First-principles data

monoclinic ZrHfSe4 (space group C2/m)
functional: RPA@r2SCAN
energy of formation: -1.49 eV/atom

trigonal SiGe (space group P3m1)
functional: revTPSS
energy of formation: 0.02 eV/atom

monoclinic HgZnSeS (space group Cc)
functional: r2SCAN+D3(BJ)-ATM
hole mass (harmonic mean over directions): 0.181 m_e
energy of mixing from HgZnS2 and HgZnSe2 in the I-42d structure: 3.259 meV/atom

tetragonal ScW2Si2 (space group P4/mbm)
functional: PET-MAD-S 1.6 (machine-learned potential)
volume: 15.1 Å³/atom

SrZrAu2 (space group P4/mmm), on the lattice of SrZrPd2
functional: MS0
density of states within about 0.2 eV of the Fermi level: 0.773 states/eV per atom

orthorhombic SrScAl2 (space group Amm2)
functional: LDA
density of states within about 0.2 eV of the Fermi level: 0.694 states/eV per atom
mean Fermi velocity: 2.913 10⁵ m/s

HfNb2Mn (space group Immm)
functional: LDA
volume: 16.1 Å³/atom

Al6WO12 (space group R-3), at 4 GPa
functional: r2SCAN
lowest optical phonon at the zone centre (negative if imaginary): 195.9 cm⁻¹
mean electronic relative permittivity: 3.924
long-wavelength refractive index (mean over directions): 1.981
birefringence (extraordinary less ordinary index): -0.036